Computed values

According to transition-state theory on RPBE with r2SCAN+rVV10's prefactor, a lone Zn adatom on stepped Au(111) at the B step (triangular microfacet) (remark: the same calculation in r2SCAN+rVV10 missed its lab check on barriers; only a scale, as the barrier is under 3 kT) has a hop frequency per pathway for crossing the descending step at 250 °C of 2.5e+11 s⁻¹ and a hop frequency per pathway for crossing the descending step at 400 °C of 4e+11 s⁻¹.